Calculated properties

Compound; Space group; System; Theory; Remark; Ti 2p XPS chemical shift relative to the defect-free host [eV]
tetragonal SrTiO3; I4/mcm, #140; Au substituting for Ti (Au_Ti), charge -3, atom: Ti with 6 O at 1.75 to 2.10 Å, 4.6 Å from the defect; HSE06 ΔSCF on r2SCAN geometries; such values missed their lab check, which had only other elements; -0.63